| compound | symmetry | system | observed | theory | calculated bandgap [eV] |
|---|---|---|---|---|---|
| tetragonal Ge₂La₂Sc(100) surface | P4/mbm | 11.2 Å film | - | HSE06 | 0.00 |
| tetragonal Cu₂Li₂S₄Ti(001) surface | I4̄2m | 11.2 Å film | - | LDA | 1.64 |
| ZrPt5Zn4 | P4/mmm | (110) surface, 6.1 Å film | - | HSE06 | 0.00 |
| NbPt₃Rh | - | (001) thin film, about 8 Å thick ({110} on the underlying tetragonal axes), with Ti for the outermost Nb | - | HSE06 | 0.00 |
| Zr3CAs | Cmcm | - | - | HISS | 0.00 |
| Au₂BaMgZn | - | (100) thin film, about 9 Å thick | - | r2SCAN | 0.00 |
| KAsF6 | R-3m | (11-20) surface, 15.0 Å film | - | HSE06 | 8.14 |
| hexagonal Cu₆La₂Sr(101̄0) surface | P6/mmm | 19.1 Å film | - | AM05 | 0.00 |
| orthorhombic AgCu₃Mo₂Te₈ | F222 | - | - | HSE06 | 0.57 |
| Ag₃Pt | - | (010) thin film, about 8 Å thick ({110} on the underlying cubic axes), with Cu for the outermost Ag | - | HISS | 0.00 |
| cubic Ca₂HN(001) surface | Fd3̄m | 12.5 Å film | - | PBEsol | 1.59 |
| hexagonal Co₅W(101̄0) surface | P6̄2m | 7.5 Å film | - | PBEsol | 0.00 |
| Rb2TiBr4I2 | C2/m | (010) surface, 7.5 Å film | - | N12-SX | 2.48 |
| tetragonal MgMnPd₆ | I4mm | - | - | PBEsol+DMFT | 0.00 |
| tetragonal CuHfPd(110) surface | P4/mmm | 7.1 Å film | - | HSE06 | 0.00 |
| hexagonal Cu₃In(0001) surface | P6₃/mmc | 4.3 Å film | - | HSE06 | 0.00 |
| orthorhombic AsCa₂MgP | Cmc2₁ | - | - | HSE06 | 2.04 |
| monoclinic BV | P2₁/m | - | BV (Cmcm): band gap = 0 eV (metallic, no gap) | vdW-DF2 | 0.00 |
| orthorhombic AlP₃Si | Pnma | - | - | HSE06 | 0.87 |
| Li3AgGa2Al3 | P-62m | - | - | PBEsol | 0.00 |
| RbScS2 | R-3m | (11-20) surface, 5.7 Å film | - | r2SCAN+D3(BJ)-ATM | 1.79 |
| orthorhombic Br₂CaClNa(100) surface | Cmcm | 4.1 Å film | - | HSEsol | 5.13 |
| orthorhombic Al₅AsNP₃(100) surface | Imm2 | 3.8 Å film | - | rMS-RPBEl | 1.52 |
| AgNi₂Sn | - | (100) thin film, about 9 Å thick ({0001} on the underlying hexagonal axes) | - | HSE06 | 0.00 |